Simulation summary

[PBE] rhombohedral Sn₃PO₄F₃ in R3, #146: mass per unit volume = 3.99 g/cm3, energy relative to competing phases = -6 meV per atom, atomization energy per atom = 4.66 eV atom⁻¹
[r2SCAN] tetragonal Sb₂O₂S in I4/mmm, #139: mass per unit volume = 6.36 g/cm3, energy relative to competing phases = 167 meV per atom, atomization energy per atom = 3.62 eV atom⁻¹